DFT results

With PBEsol on r²SCAN geometries, we obtain for the model's only W atom bonded to ten W and two Hf in the electrode in a stack of monoclinic HfO2(010) between W(110) electrodes (remark: atoms' shifts narrowly missed their lab check; one small model of the interface) a W 4f binding-energy shift in the initial-state approximation with respect to the mean peak position in the electrode interior of 0.14 eV.